tetragonal Au4SnS2F4 (P4/mnc) | r2SCAN+rVV10 | formation energy from the elements -0.96 eV/atom
orthorhombic Li3NbSe4 (Pna2_1) | HSEsol | formation energy from the elements -1.10 eV/atom
hexagonal ordered Mg0.5Hg0.5O (P6_3/mmc) | r2SCAN | formation energy from the elements -1.69 eV/atom
tetragonal Li2PdAl (P4_2/mmc) | r2SCAN | formation energy from the elements -0.52 eV/atom
monoclinic Mg3Al6Si2C8 (P2_1/c) | r2SCAN | formation energy from the elements -0.19 eV/atom
triclinic Ba2Sr2BiNi8V7O32 (P1) | r2SCAN+U | formation energy from the elements -2.18 eV/atom
rhombohedral Rb2Ti(IO3)6 (R-3) | r2SCAN | formation energy from the elements -0.90 eV/atom
trigonal WPt3 (P-3m1) | r2SCAN | formation energy from the elements -0.13 eV/atom
hexagonal Ta12Nb12In7C12 (P-6m2) | r2SCAN | formation energy from the elements -0.58 eV/atom
Rb3Mg2BrCl6 (I4/mmm) | r2SCAN+rVV10 | formation energy from the elements -2.24 eV/atom
tetragonal MnGe2 (I4/mcm) | r2SCAN | formation energy from the elements 0.07 eV/atom
Ca4Tc5O20 (C2/c) | r2SCAN | formation energy from the elements -2.12 eV/atom
orthorhombic Ta5B6 (Cmmm) | r2SCAN | formation energy from the elements -0.85 eV/atom
Ba15LaAcSn15O48 (R3m) | B3LYP | formation energy from the elements -2.34 eV/atom
tetragonal Zn16PbSn8Si7P32 (P-4) | r2SCANh | formation energy from the elements -0.32 eV/atom
orthorhombic CaHf3O7 (Cmcm) | HSE06 | formation energy from the elements -3.51 eV/atom
monoclinic Ta4Mo9Sb4 (C2/m) | r2SCAN | formation energy from the elements -0.04 eV/atom
cubic Sr3AsCl3 (Pm-3m) | r2SCAN+rVV10 | formation energy from the elements -2.39 eV/atom
rhombohedral MgGe(SO4)3 (R3c) | r2SCAN | formation energy from the elements -1.66 eV/atom
monoclinic La2AlIrO6 (P2_1/c) | r2SCAN | formation energy from the elements -2.91 eV/atom
monoclinic Zr2Pd2CuAu3 (P2_1/m) | r2SCAN | formation energy from the elements -0.60 eV/atom
orthorhombic Y2HfS5 (Pbam) | r2SCAN | formation energy from the elements -2.13 eV/atom
Na2W4O13 (P-1), no spin | r2SCAN | formation energy from the elements -2.33 eV/atom [experiment: Na2W4O13 (P-1): formation enthalpy -4146 kJ/mol]
monoclinic K3C6O2N8H (C2/c) | r2SCAN | formation energy from the elements -0.54 eV/atom